Computed values

formula  symmetry  theory  tuned SR EXX fraction [%]  spread of the Wannier function used for tuning [Å²]
Ca5Ga2As6  Pbam  an optimally tuned hybrid (PBE-based)  29.2  3.82
Sr2ZrO4  P42/ncm  an optimally tuned hybrid (PBE-based)  25.5  1.29
monoclinic B2Lu2Na2O10Te  P2_1/c  an optimally tuned hybrid (PBE-based)  27.6  1.10
monoclinic ordered Bi2Te2.5S0.5  Cm  an optimally tuned hybrid (PBE-based)  20.9  5.33
Sc2(TeO3)3  P21/c  an optimally tuned hybrid (PBE-based)  26.8  1.00
cubic AuInZr  F-43m  an optimally tuned hybrid (PBE-based)  13.8  7.16
tetragonal In2MoO6  P4_2/mnm  an optimally tuned hybrid (PBE-based)  19.7  1.15
AgCdAlTe3  Cc  an optimally tuned hybrid (PBE-based)  34.7  3.09
Zn2Te3O8  C2/c  an optimally tuned hybrid (PBE-based)  24.3  1.14
orthorhombic AlIn2N3  Cmc2_1  an optimally tuned hybrid (PBE-based)  19.2  1.97
monoclinic Cu2MgSe3SiTe  Cm  an optimally tuned hybrid (PBE-based)  27.5  0.71
Ba2Ge3O8  C2/m  an optimally tuned hybrid (PBE-based)  26.1  1.16
rhombohedral PbS2  R-3m  an optimally tuned hybrid (PBE-based)  13.5  6.23
orthorhombic O3SrZn2  Immm  an optimally tuned hybrid (PBE-based)  26.3  1.15
wurtzite ZnS  P63mc  an optimally tuned hybrid (PBE-based)  31.9  1.99
monoclinic Cu2Se3Si  Cc  an optimally tuned hybrid (PBE-based)  27.2  3.28